HISS predicts that near-interface V_Si in a SiO2/Si0.75Ge0.25(001) stack (Si0.75Ge0.25 strained to Si) (8.9 Å into the Si0.75Ge0.25 from interface 2, at a site bonded to 1 Ge + 3 Si) (remark: one site in one model; not converged with the cell's size; the same calculation in HSE06 missed its lab check) has a thermodynamic charge transition level ε(+1/0) referenced to the Si0.75Ge0.25 valence band maximum of 0.17 eV.
TASK gives a Si vacancy near the interface of coherently strained Si0.75Ge0.25 on a Si(001) substrate (3.4 Å into the Si0.75Ge0.25 from interface 1, at a site bonded to 4 Si) (remark: one site in one model; one charge is only metastable; the same calculation in HSE06 missed its lab check) a thermodynamic charge transition level ε(+2/+1) referenced to the Si0.75Ge0.25 valence band maximum of -0.35 eV.
HISS predicts that a silicon dangling bond backed by one atom each of germanium, oxygen and silicon with added sulfur close to where HfO2/SiO2 meets Si0.75Ge0.25(001) strained to silicon (0.6 Å into the Si0.75Ge0.25 from interface 1, the upper (001) face of Si0.75Ge0.25 against SiO2) (remark: one site in one model; a metastable level in HSE06; a lower structure may be missing; the passivant also bonds to other atoms; the defect moves or rebonds away from this site; the same calculation in HSE06 missed its lab check) has a thermodynamic charge transition level ε(+1/0) referenced to the Si0.75Ge0.25 valence band maximum of 0.49 eV.